Computed values

orthorhombic Gd5Sc3O12 (I212121, orthorhombic) by r2SCAN -> min. optical phonon freq. (Γ point) 90 cm⁻¹
orthorhombic SiAs2Se4 (Pccm, orthorhombic) by rev-vdW-DF2 -> min. optical phonon freq. (Γ point) -29 cm⁻¹, highest Γ-point phonon frequency without LO–TO splitting 483 cm⁻¹